Calculated properties

Formula & Case & Method & Remark & Trap energy ET − EV for the 0/-2 transition, with respect to the a-Si3N4 valence band [eV] \\
\hline
interstitial O atom in the vicinity of the SiO2/Si3N4 interface & amorphous Si3N4 layer, 1.4 Å away from interface 2, bonded to 2 silicon atom(s) when the charge is +2 and 2 when it is -2 & TASK & one site in one model; the glass itself may hold the carrier; its depth differs with its charge; the same calculation in HSE06 missed its lab check & 0.42 \\